* a free-standing (111) film of 5 cation layers cut from cubic (Fm-3m) ZrO2, with 2 H2O taken up on each face per 45 Å² cell: PBEsol on r2SCAN+rVV10 geometries (remark: not checked against measurements; the film left that phase as it relaxed, and what it became depends on the search) excess energy per surface area (mean of both faces, relative to the crystal and free H2O at 0 K) 0.017 J/m², energy relative to the bulk monoclinic (P21/c) phase and free H2O at 0 K 148.1 meV per cation
* substrate-free Hf₀.₅Zr₀.₅O₂ film with a thickness of 16 cation layers, cut parallel to the (011) plane of the polar Pca21 crystal, [001] polar axis, Hf and Zr on alternating atomic planes, pristine surfaces: one-shot HSE06 on r2SCAN+rVV10 orbitals and geometries (remark: not checked against measurements; unsure, as the film's gap is nearly or fully closed in r2SCAN+rVV10; includes the effect of the field from its faces' net charge; it may have no barrier to the lower form; only metastable) excess energy per surface area (mean of both faces, relative to the crystal) 1.869 J/m², energy relative to the bulk monoclinic (P21/c) phase 339.4 meV per cation